DFT results

formula  system  method  remark  result
α-cristobalite SiO2(101) with 4.9 single silanols per nm²  etch step (*O)Si(OH)3 + H3PO4(g) → *OH + Si(OH)3(OPO(OH)2)(g) (H3PO4 breaking the last Si-O back bond; once the site has reacted with 2 H2O), 1.63 nm² cell  r2SCAN+rVV10  this method missed its lab check on barriers  ΔE‡ relative to the adsorbed reactants 1.87 eV; ETS (relative to separated reactants) 0.49 eV
Si(111), with one F on each top Si atom  etch step (*Si)3SiF + CF2(g) → (*Si)2SiF-CF2-*Si (CF2 inserting into the Si-Si back bond), 1.15 nm² cell  ωB97M-V//r2SCAN+rVV10 with a CCSD(T) cluster correction  r2SCAN+rVV10 missed its lab check on barriers  intrinsic barrier from the adsorbed state 0.53 eV; ETS relative to the separated reactants 0.37 eV; energy barrier for the back reaction 1.27 eV; maximum energy climb along the reaction path, from any state to a later one 0.53 eV